trigonal Ni3Au2CuSn6 [P-31m], neutral Au_i, 36-atom cell, from the pure elements
functional: BEEF-vdW
remark: doubtful: it includes the strain energy of another functional's geometry
defect formation energy: 0.68 eV

Ru7Ir5 [P3m1]
functional: r2SCAN+SOC
density of states within about 0.4 eV of the Fermi level: 0.849 states/eV per atom

orthorhombic Pt3Ni2Al [Cmmm]
functional: PET-OMat-S (machine-learned potential)
energy of formation: -0.46 eV per atom

trigonal NaTl2CrCl6(10-10) slab [P-3m1], 6.0 Å film
functional: r2SCAN+SOC
net moment: 0.30 μB per atom

rhombohedral BaSbO3 [R-3]
functional: HSE06
energy of formation: -2.07 eV per atom

hexagonal V4AuSiC2(11-20) slab [P-6m2], 7.3 Å film
functional: rMS-RPBEl
density of states within about 0.2 eV of the Fermi level: 0.781 states/eV per atom

Ba2CaNi3Sn3Ge6 [Fmm2]
functional: SevenNet-l3i5 (machine-learned potential)
volume: 22.0 Å³ per atom

trigonal TaNbW4(11-20) slab [P-3m1], 9.0 Å film
functional: HSE06
work function: 4.72 eV

rhombohedral BaZn2Al [R3m], neutral V_Zn (site 1 of 2), 32-atom cell
functional: PBEsol
density of states within about 0.4 eV of the Fermi level: 0.658 states/eV per atom

tetragonal PtNi4Cu4 [I4/mmm]
functional: HSE03
density of states within about 0.2 eV of the Fermi level: 0.468 states/eV per atom

tetragonal Na2CrO4(1 0 0) slab [I-42m], 13.8 Å film
functional: WC
theoretical smallest direct gap: 2.803 eV

Pd5Ni [P4/mmm], (110) surface, 5.8 Å film
functional: HISS
work function: 4.84 eV

triclinic Re2S3Se [P-1]
functional: N12-SX
mean electron mass: 0.57 electron masses

tetragonal La2Ni2FeRuAl4 [P-4m2]
functional: SevenNet-l3i5 (machine-learned potential)
energy of mixing from LaNiRuAl2 and LaNiFeAl2 in the P4/nmm structure: 13.85 meV/atom

hexagonal CaLaPd4Ge2 [P-6m2], Sn_Ge, 1 in 8
functional: r2SCAN
density of states within about 0.4 eV of the Fermi level: 0.538 states/eV per atom

monoclinic CaGe3S4 [Pm]
functional: LDA
Poisson's ratio (Hill average): 0.238

monoclinic Sn3PtS8 [P2/m], ultrathin sheet, 1 layer
functional: LDA
theoretical smallest direct gap: 1.631 eV

TaPd14Cu [P4/mmm]
functional: HSE06
density of states within about 0.4 eV of the Fermi level: 0.637 states/eV per atom

tetragonal MgZrIn6 [P4/mmm]
functional: r2SCAN+D3(BJ)-ATM
density of states within about 0.4 eV of the Fermi level: 0.420 states/eV per atom

monoclinic InAlGa3BP6 [Cm]
functional: HSE06
energy of formation: -0.34 eV per atom

Cd4Hg3S5Se2 [Cm], P substituting for S (site 4 of 5), 1 in 15
functional: PET-OMat-S (machine-learned potential)
substitution energy: 1.22 eV

Cu3Au-type MnPt3, Ir_Pt, 16.7% Ir
functional: HSEsol
density of states within about 0.4 eV of the Fermi level: 0.514 states/eV per atom
spin polarisation near the Fermi level: 18.09 %
net spin moment of the cell: 9.053 μB
largest spin moment on one atom: 4.245 μB

monoclinic Hf2TiS4Se2 [C2/m]
functional: HSE06+D3
theoretical smallest direct gap: 1.148 eV

Ta2Te3, I_Te (site 1 of 3) in a sheet, 1 in 18
functional: TM
substitution energy: 0.43 eV

AuInSn [F-43m], Zn substituting for In, 1 in 8
functional: r2SCAN
substitution energy: 0.11 eV

MgZn5STe5 [Pm]
functional: PBEsol
mean electron mass: 0.13 electron masses

MoNi2, film with its surfaces parallel to the (001) planes, about 8 Å thick ({0001} on the underlying hexagonal axes), with Pt for the outermost Ni
functional: r2SCAN
density of states within about 0.2 eV of the Fermi level: 0.692 states/eV per atom

tetragonal Nb3Ru4Al [P4/mmm]
functional: PET-MAD-S 1.6 (machine-learned potential)
remark: without LO-TO splitting
top optical phonon: 348 cm⁻¹

tetragonal Cs2RbNbOF5 [I4mm], In_Nb, 1 in 4
functional: r2SCAN
remark: doubtful: a missing or small moment may come from starting with too little spin, or none
density of states within about 0.4 eV of the Fermi level: 0.211 states/eV per atom

monoclinic VMoSn3Te10 [Cm]
functional: PBEsol
density of states within about 0.4 eV of the Fermi level: 0.619 states/eV per atom
spin polarisation near the Fermi level: 9.95 %
largest spin moment on one atom: 1.057 μB

CaTlI3, Hg_Tl in a sheet, 1 in 6
functional: PET-OMat-S+D3(BJ) (machine-learned potential)
substitution energy: 1.47 eV

hexagonal ZnTiO3
functional: mBEEF
theoretical widest gap near the Fermi level: 3.632 eV
theoretical gap between filled and empty levels: 3.632 eV
lab value: band gap 3.06 eV